First-principles data

With DFT-r2SCAN, we obtain for a Zn atom (bonded to 4 O; 3.96 Å from the defect) at interstitial H (charge -1; as H on metal; nearest metals Ga at 1.6 Å, Zn at 2.2 Å, Ga at 2.5 Å, Zn at 2.9 Å and Zn at 3.0 Å) in amorphous Ga-Zn-O with Ga:Zn = 1:1 (remark: not checked against measurements; a learned potential made the glass; usually not the lowest form at this charge; without the cell's charged background, about 0.2 eV higher per unit of positive charge; with the core hole its sign may differ) an initial-state Zn 1s core-level binding energy shift relative to the Zn average in the defect-free film of -0.79 eV and a Zn 1s binding energy shift without final-state effects, relative to the same atom in the absence of the defect of -0.18 eV.